Calculated properties

## CoPdSc2 in P4/mmm
r2SCAN results
Drude plasma energy ħΩ_p: 4.62 eV
root-mean-square Fermi velocity: 5.39 ×10⁵ m/s
bulk resistivity × electron mean free path: 12.9 ×10⁻¹⁶ Ω m²
minimum plasma frequency: 4.25 eV
maximum plasma energy ħω_p: 5.28 eV
ρ × λ (best axis): 10.2 ×10⁻¹⁶ Ω m²

## Rh2ScZn in P4/mmm
r2SCAN results
Drude plasma energy ħΩ_p: 5.04 eV
root-mean-square Fermi velocity: 6.34 ×10⁵ m/s
bulk resistivity × electron mean free path: 12.8 ×10⁻¹⁶ Ω m²
minimum plasma frequency: 4.45 eV
maximum plasma energy ħω_p: 5.30 eV
ρ × λ (best axis): 12.1 ×10⁻¹⁶ Ω m²

## Sr6IrBi2 in P-62m
r2SCAN+rVV10 results
Drude plasma energy ħΩ_p: 0.53 eV
root-mean-square Fermi velocity: 1.34 ×10⁵ m/s
bulk resistivity × electron mean free path: 269 ×10⁻¹⁶ Ω m²
minimum plasma frequency: 0.44 eV
maximum plasma energy ħω_p: 0.68 eV
ρ × λ (best axis): 186 ×10⁻¹⁶ Ω m²

## Se3Zr2 in Cc
r2SCAN results
Drude plasma energy ħΩ_p: 2.79 eV
root-mean-square Fermi velocity: 3.79 ×10⁵ m/s
bulk resistivity × electron mean free path: 24.5 ×10⁻¹⁶ Ω m²
minimum plasma frequency: 1.11 eV
maximum plasma energy ħω_p: 3.41 eV
ρ × λ (best axis): 17.2 ×10⁻¹⁶ Ω m²

## Dy2Re3Si5 in P4/mnc
r2SCAN results
Drude plasma energy ħΩ_p: 1.99 eV
root-mean-square Fermi velocity: 2.64 ×10⁵ m/s
bulk resistivity × electron mean free path: 35.7 ×10⁻¹⁶ Ω m²
minimum plasma frequency: 1.23 eV
maximum plasma energy ħω_p: 2.98 eV
ρ × λ (best axis): 17.3 ×10⁻¹⁶ Ω m²

## Mg4Zn in I4/m
r2SCAN results
Drude plasma energy ħΩ_p: 7.32 eV
root-mean-square Fermi velocity: 10.8 ×10⁵ m/s
bulk resistivity × electron mean free path: 10.6 ×10⁻¹⁶ Ω m²
minimum plasma frequency: 6.95 eV
maximum plasma energy ħω_p: 7.50 eV
ρ × λ (best axis): 10.2 ×10⁻¹⁶ Ω m²

## UIrSi in Pnma
r2SCAN results
Drude plasma energy ħΩ_p: 0.96 eV
root-mean-square Fermi velocity: 1.22 ×10⁵ m/s
bulk resistivity × electron mean free path: 69.9 ×10⁻¹⁶ Ω m²
minimum plasma frequency: 0.74 eV
maximum plasma energy ħω_p: 1.14 eV
ρ × λ (best axis): 46.3 ×10⁻¹⁶ Ω m²

## Hf3Sb2ZnZr3 in P-62m
r2SCAN results
Drude plasma energy ħΩ_p: 2.64 eV
root-mean-square Fermi velocity: 3.70 ×10⁵ m/s
bulk resistivity × electron mean free path: 26.4 ×10⁻¹⁶ Ω m²
minimum plasma frequency: 1.53 eV
maximum plasma energy ħω_p: 4.03 eV
ρ × λ (best axis): 11.4 ×10⁻¹⁶ Ω m²

## tetragonal tin monophosphide
r2SCAN results
Drude plasma energy ħΩ_p: 7.41 eV
root-mean-square Fermi velocity: 13.9 ×10⁵ m/s
bulk resistivity × electron mean free path: 12.7 ×10⁻¹⁶ Ω m²
minimum plasma frequency: 2.88 eV
maximum plasma energy ħω_p: 8.85 eV
ρ × λ (best axis): 8.98 ×10⁻¹⁶ Ω m²

## GaLaNi2P in P4/nmm
r2SCAN results
Drude plasma energy ħΩ_p: 4.32 eV
root-mean-square Fermi velocity: 4.55 ×10⁵ m/s
bulk resistivity × electron mean free path: 12.7 ×10⁻¹⁶ Ω m²
minimum plasma frequency: 3.65 eV
maximum plasma energy ħω_p: 4.62 eV
ρ × λ (best axis): 11.1 ×10⁻¹⁶ Ω m²

## NbVW6 in Cmmm
r2SCAN results
Drude plasma energy ħΩ_p: 6.34 eV
root-mean-square Fermi velocity: 8.08 ×10⁵ m/s
bulk resistivity × electron mean free path: 10.7 ×10⁻¹⁶ Ω m²
minimum plasma frequency: 6.05 eV
maximum plasma energy ħω_p: 6.62 eV
ρ × λ (best axis): 9.92 ×10⁻¹⁶ Ω m²

## NNi2RhZn in P4/mmm
r2SCAN results
Drude plasma energy ħΩ_p: 4.41 eV
root-mean-square Fermi velocity: 3.36 ×10⁵ m/s
bulk resistivity × electron mean free path: 9.03 ×10⁻¹⁶ Ω m²
minimum plasma frequency: 4.19 eV
maximum plasma energy ħω_p: 4.83 eV
ρ × λ (best axis): 7.68 ×10⁻¹⁶ Ω m²

## HfNa3Pu2Se6 in C2/m
r2SCAN+rVV10 results
Drude plasma energy ħΩ_p: 0.73 eV
root-mean-square Fermi velocity: 1.02 ×10⁵ m/s
bulk resistivity × electron mean free path: 108 ×10⁻¹⁶ Ω m²
minimum plasma frequency: 0.36 eV
maximum plasma energy ħω_p: 1.00 eV
ρ × λ (best axis): 56.0 ×10⁻¹⁶ Ω m²

## AuHf2Ir2 in P4/mbm
r2SCAN results
Drude plasma energy ħΩ_p: 4.08 eV
root-mean-square Fermi velocity: 4.66 ×10⁵ m/s
bulk resistivity × electron mean free path: 15.2 ×10⁻¹⁶ Ω m²
minimum plasma frequency: 3.63 eV
maximum plasma energy ħω_p: 4.29 eV
ρ × λ (best axis): 14.0 ×10⁻¹⁶ Ω m²

## Ba2NpRuO6 in Fm-3m
r2SCAN+U results
Drude plasma energy ħΩ_p: 1.47 eV
root-mean-square Fermi velocity: 2.37 ×10⁵ m/s
bulk resistivity × electron mean free path: 58.9 ×10⁻¹⁶ Ω m²
degree of spin polarization of the current: 100 %

## Au4TaZn5 in P4/mmm
r2SCAN results
Drude plasma energy ħΩ_p: 6.30 eV
root-mean-square Fermi velocity: 9.19 ×10⁵ m/s
bulk resistivity × electron mean free path: 11.9 ×10⁻¹⁶ Ω m²
minimum plasma frequency: 5.70 eV
maximum plasma energy ħω_p: 6.58 eV
ρ × λ (best axis): 11.0 ×10⁻¹⁶ Ω m²

## As2HfSb2Ti3 in P3m1
r2SCAN results
Drude plasma energy ħΩ_p: 2.16 eV
root-mean-square Fermi velocity: 3.01 ×10⁵ m/s
bulk resistivity × electron mean free path: 34.5 ×10⁻¹⁶ Ω m²
minimum plasma frequency: 1.81 eV
maximum plasma energy ħω_p: 2.32 eV
ρ × λ (best axis): 30.0 ×10⁻¹⁶ Ω m²

## Ga2In2Sn in C2/m
r2SCAN results
Drude plasma energy ħΩ_p: 8.64 eV
root-mean-square Fermi velocity: 12.8 ×10⁵ m/s
bulk resistivity × electron mean free path: 8.95 ×10⁻¹⁶ Ω m²
minimum plasma frequency: 7.45 eV
maximum plasma energy ħω_p: 9.50 eV
ρ × λ (best axis): 7.58 ×10⁻¹⁶ Ω m²

## B2GeMg2Rh5 in P4/mbm
r2SCAN results
Drude plasma energy ħΩ_p: 2.84 eV
root-mean-square Fermi velocity: 4.51 ×10⁵ m/s
bulk resistivity × electron mean free path: 30.3 ×10⁻¹⁶ Ω m²
minimum plasma frequency: 2.54 eV
maximum plasma energy ħω_p: 3.37 eV
ρ × λ (best axis): 22.5 ×10⁻¹⁶ Ω m²

## Ce2Ge2LaPd4Si2 in Immm
r2SCAN results
Drude plasma energy ħΩ_p: 3.03 eV
root-mean-square Fermi velocity: 3.22 ×10⁵ m/s
bulk resistivity × electron mean free path: 19.6 ×10⁻¹⁶ Ω m²
minimum plasma frequency: 1.84 eV
maximum plasma energy ħω_p: 3.71 eV
ρ × λ (best axis): 12.5 ×10⁻¹⁶ Ω m²

## CaSbSn in P4/nmm
r2SCAN+rVV10 results
Drude plasma energy ħΩ_p: 4.03 eV
root-mean-square Fermi velocity: 8.34 ×10⁵ m/s
bulk resistivity × electron mean free path: 27.6 ×10⁻¹⁶ Ω m²
minimum plasma frequency: 2.20 eV
maximum plasma energy ħω_p: 4.68 eV
ρ × λ (best axis): 21.8 ×10⁻¹⁶ Ω m²

## AlCo5Sc4 in P4/mmm
r2SCAN results
Drude plasma energy ħΩ_p: 2.37 eV
root-mean-square Fermi velocity: 3.14 ×10⁵ m/s
bulk resistivity × electron mean free path: 30.4 ×10⁻¹⁶ Ω m²
minimum plasma frequency: 0.86 eV
maximum plasma energy ħω_p: 2.84 eV
ρ × λ (best axis): 21.7 ×10⁻¹⁶ Ω m²

## C2NSc6Se3 in C2/m
r2SCAN results
Drude plasma energy ħΩ_p: 3.01 eV
root-mean-square Fermi velocity: 4.96 ×10⁵ m/s
bulk resistivity × electron mean free path: 28.0 ×10⁻¹⁶ Ω m²
minimum plasma frequency: 2.40 eV
maximum plasma energy ħω_p: 3.30 eV
ρ × λ (best axis): 24.0 ×10⁻¹⁶ Ω m²

## Cu2Hf3Ru in P4/mmm
r2SCAN results
Drude plasma energy ħΩ_p: 3.23 eV
root-mean-square Fermi velocity: 3.39 ×10⁵ m/s
bulk resistivity × electron mean free path: 17.4 ×10⁻¹⁶ Ω m²
minimum plasma frequency: 1.86 eV
maximum plasma energy ħω_p: 3.73 eV
ρ × λ (best axis): 13.3 ×10⁻¹⁶ Ω m²

## CoPZr in P2_1/m
r2SCAN results
Drude plasma energy ħΩ_p: 1.86 eV
root-mean-square Fermi velocity: 2.27 ×10⁵ m/s
bulk resistivity × electron mean free path: 34.2 ×10⁻¹⁶ Ω m²
minimum plasma frequency: 1.45 eV
maximum plasma energy ħω_p: 2.45 eV
ρ × λ (best axis): 21.4 ×10⁻¹⁶ Ω m²

## La6SSb5 in C2/m
r2SCAN+rVV10 results
Drude plasma energy ħΩ_p: 2.59 eV
root-mean-square Fermi velocity: 6.11 ×10⁵ m/s
bulk resistivity × electron mean free path: 45.0 ×10⁻¹⁶ Ω m²
minimum plasma frequency: 2.49 eV
maximum plasma energy ħω_p: 2.72 eV
ρ × λ (best axis): 41.3 ×10⁻¹⁶ Ω m²

## Ga6InMg2 in Immm
r2SCAN results
Drude plasma energy ħΩ_p: 5.58 eV
root-mean-square Fermi velocity: 8.78 ×10⁵ m/s
bulk resistivity × electron mean free path: 14.8 ×10⁻¹⁶ Ω m²
minimum plasma frequency: 4.73 eV
maximum plasma energy ħω_p: 6.77 eV
ρ × λ (best axis): 10.6 ×10⁻¹⁶ Ω m²

## AlCu2Zn in P4/mmm
r2SCAN results
Drude plasma energy ħΩ_p: 8.13 eV
root-mean-square Fermi velocity: 13.5 ×10⁵ m/s
bulk resistivity × electron mean free path: 10.2 ×10⁻¹⁶ Ω m²
minimum plasma frequency: 8.05 eV
maximum plasma energy ħω_p: 8.17 eV
ρ × λ (best axis): 10.0 ×10⁻¹⁶ Ω m²

## Fe3GeNi6 in P2_1/m
r2SCAN results
Drude plasma energy ħΩ_p: 3.80 eV
root-mean-square Fermi velocity: 3.17 ×10⁵ m/s
bulk resistivity × electron mean free path: 15.4 ×10⁻¹⁶ Ω m²
minimum plasma frequency: 3.57 eV
maximum plasma energy ħω_p: 4.13 eV
ρ × λ (best axis): 10.9 ×10⁻¹⁶ Ω m²

## AgAl2SrZn in Imm2
r2SCAN results
Drude plasma energy ħΩ_p: 5.51 eV
root-mean-square Fermi velocity: 7.45 ×10⁵ m/s
bulk resistivity × electron mean free path: 12.7 ×10⁻¹⁶ Ω m²
minimum plasma frequency: 5.24 eV
maximum plasma energy ħω_p: 5.69 eV
ρ × λ (best axis): 12.1 ×10⁻¹⁶ Ω m²

## B2BaIr2 in Fddd
r2SCAN results
Drude plasma energy ħΩ_p: 2.46 eV
root-mean-square Fermi velocity: 4.03 ×10⁵ m/s
bulk resistivity × electron mean free path: 34.6 ×10⁻¹⁶ Ω m²
minimum plasma frequency: 2.32 eV
maximum plasma energy ħω_p: 2.55 eV
ρ × λ (best axis): 30.6 ×10⁻¹⁶ Ω m²

## CoMo2Rh5 in Amm2
r2SCAN results
Drude plasma energy ħΩ_p: 2.72 eV
root-mean-square Fermi velocity: 2.27 ×10⁵ m/s
bulk resistivity × electron mean free path: 18.7 ×10⁻¹⁶ Ω m²
minimum plasma frequency: 2.32 eV
maximum plasma energy ħω_p: 3.13 eV
ρ × λ (best axis): 14.5 ×10⁻¹⁶ Ω m²